Crystal & Case & Method & Remark & Result \\
\hline
CHCH(O)CHC* dissociation to CCHCH(C)O* + H* at the (0001) surface of ruthenium & - & rev-vdW-DF2 & not checked against measurements & ΔE$_{rxn}$ (species adsorbed separately) -0.27 eV \\
Rh(111)-mediated conversion of the SiOC(CH$_3$)(CHC(CH$_3$)(O)) adsorbate to acetylacetonate and Si adspecies & acac: acetylacetonate & r2SCAN+rVV10//rev-vdW-DF2 & not checked against measurements; the slab's lower magnetic state isn't used & ΔE$_{rxn}$ (species adsorbed separately) 0.29 eV \\
clean Mo(110) surface & reaction Hf(NMe2)4 → Hf(NMe2)3* + NMe2* (Hf(NMe2)4 = tetrakis(dimethylamido)hafnium) at a full inhibitor layer of ethanol (bound by EtOH → C2H5O* + ½ H2; 5.9 per nm²), less one molecule per cell,, 1.54 nm² cell & rev-vdW-DF2//r2SCAN+rVV10 & not checked against measurements; a product has no bond to the surface, and might desorb; the inhibitors move aside, over an unknown barrier; the reference layer relaxed to a lower form & final-state energy with products adsorbed, relative to reactants at infinite separation 1.43 eV \\
amorphous SiO2 with 4.1 OH per nm² & reaction O-H* + Hf(NEtMe)4 → O-Hf(NEtMe)3* + HNEtMe (Hf(NEtMe)4 = tetrakis(ethylmethylamido)hafnium) at a full inhibitor layer of bis(dimethylamino)dimethylsilane (bound by SiMe2(NMe2)2 + H* → SiC4H12N* + C2H7N; 2.1 per nm²), 1.45 nm² cell & r2SCAN+rVV10 & not checked against measurements; one patch of a glass that a learned potential made; the slab has a lower form & final-state energy with products adsorbed, relative to reactants at infinite separation -0.90 eV; overall energy change of reaction from isolated reactants to isolated products -0.74 eV \\